crystal; symmetry; method; result
Co3Pt; #139; r2SCAN; "mean atoms-in-molecules (AIM) basin volume for Co 10.4 Å³; mean atoms-in-molecules (AIM) basin volume for Pt 17.3 Å³"
K4BaBr6; #63; HSE06; "calculated minimum direct band gap 5.51 eV; calculated electronic band gap E_g with SOC included 5.39 eV; calculated E_g^dir (with SOC) 5.39 eV"
Ca2ZnRhO6; #12; r2SCAN shifted to the HSE06 gap; "refractive index n (λ → ∞) 3.21; ε_inf 10.3; index of refraction at 589 nm 2.46; birefringence Δn at long wavelengths 0.151; birefringence value (Δn) at λ = 589 nm 0.589; direct-transition absorption onset at α = 1 × 10⁴ cm⁻¹ 1.33 eV"
Cs2LiAsS4; #70; r2SCAN+rVV10; "hole effective mass along the a axis 1.7 m₀; m_h* along b 2.2 m₀; hole eff. mass (c direction) 6.1 m₀"
Hf2Pd4Cu3; #12; r2SCAN; worst-axis ρ_0λ 23.7 ×10⁻¹⁶ Ω m²
W4Mo3; #139; r2SCAN; "CIELAB lightness 80; CIELAB red-green coordinate a* 0.00; b* 2; CIELAB chroma C* 2"
Nd2Te4O11; #15; r2SCAN; formation energy -2.0 eV atom⁻¹
CdInSbTe; #160; r2SCAN+rVV10; "modulus of rigidity 18.0 GPa; elastic modulus 47.5 GPa; Poisson's coefficient ν 0.32; mass per unit volume 5.70 g/cm3; bulk modulus (K) 44.0 GPa; universal anisotropy 0.78"
NbFeAl; Imma; r2SCAN; "electric field gradient V_zz at Nb 0.97 ×10²¹ V/m²; η of the EFG at Nb 0.67; absolute value of the nuclear quadrupole coupling constant of niobium 7.47 MHz; max. NQR freq. (Nb) 1.20 MHz; electric field gradient V_zz at Fe -1.95 ×10²¹ V/m²; η of the EFG at Fe 0.35"
Y2CoPdC; #123; r2SCAN; magnetization M 0.0 μB/atom
WNiPd; Cmcm; r2SCAN; "Im ε_inter at ħω = 0.5 eV 58; Im ε_inter at ħω = 0.75 eV 38; Im ε_inter at ħω = 1 eV 35; Im ε_inter at ħω = 1.25 eV 30; Im ε_inter at ħω = 1.5 eV 24; Im ε_inter at ħω = 2 eV 29"
Mg4Ag3In; #123; r2SCAN; "Im ε_inter at ħω = 0.5 eV 54; Im ε_inter at ħω = 0.75 eV 46; Im ε_inter at ħω = 1 eV 27; Im ε_inter at ħω = 1.25 eV 39; Im ε_inter at ħω = 1.5 eV 41; Im ε_inter at ħω = 2 eV 18"